{"formula": "3L-WS2 in the AbA/BcB/CaC configuration", "case": "anions in capital letters, lowest plane first, field D/ε0 applied along the stacking axis, positive bottom to top, atoms not allowed to move, steps give the vacuum over the slab relative to that under it, omitting the drop the field alone would produce", "xc": "r2SCAN+rVV10", "remark": "not checked against measurements", "potential step at an applied field of 2 V/nm [mV]": 2951.1}
{"formula": "3-layer stack of H-MoTe2 in AbA BcB CaC stacking", "case": "anions in capital letters, lowest plane first, field D/ε0 applied along the stacking axis, positive bottom to top, atoms not allowed to move, steps give the vacuum over the slab relative to that under it, omitting the drop the field alone would produce", "xc": "r2SCAN+rVV10", "remark": "not checked against measurements", "potential step at an applied field of 2 V/nm [mV]": 3669.4}
{"formula": "double-layer WSi2N4 with no interlayer rotation and AbBcBbA BcCaCcB stacking order", "case": "anions in capital letters, lowest plane first, field D/ε0 applied along the stacking axis, positive bottom to top, atoms not allowed to move, steps give the vacuum over the slab relative to that under it, omitting the drop the field alone would produce", "xc": "DFT-LDA", "remark": "not checked against measurements", "potential step at an applied field of 2 V/nm [mV]": 3228.8}
{"formula": "3R-stacked bilayer MoS2 (AbA BcB)", "case": "anions in capital letters, lowest plane first, field D/ε0 applied along the stacking axis, positive bottom to top, atoms not allowed to move, steps give the vacuum over the slab relative to that under it, omitting the drop the field alone would produce", "xc": "DFT-LDA", "remark": "not checked against measurements", "potential step at an applied field of 2 V/nm [mV]": 1988.2}